DFT results

Q: What does HSE06 on r2SCAN geometries give for a Ga atom (neighbours O at 1.82, 1.83 and 1.84 Å; nearest metal Ga at 2.80 Å; 1.68 Å from the defect) at an O vacancy with one H 2.5 Å away (charge 0; as H on metal; the missing O was bonded to 2 Ga and 1 Zn; the metals nearest to the vacant site are Ga at 1.7 Å, Ga at 1.8 Å, Zn at 2.4 Å, Ga at 2.9 Å and Ga at 3.1 Å) in amorphous gallium zinc oxide with an atomic Ga:Zn ratio of 5:1 (remark: not checked against measurements; a learned potential made the glass; this method's Ga and In couplings were 30 to 70% too small in two measured radicals; the isotropic part lacks core polarization; this form is never the stable one in HSE06)?
A: The A_iso(⁶⁹Ga) is 531 MHz, the ⁶⁹Ga principal HFCC (smallest in magnitude) is 475 MHz, the gallium-69 principal hyperfine parameter A of intermediate magnitude is 480 MHz and the ⁶⁹Ga HFC tensor principal value of greatest magnitude is 637 MHz.